Calculated properties

Within PBEsol, AlGa5Sb6 (space group P3m1, trigonal) is found to have a volume of 28.7 Å³ per atom.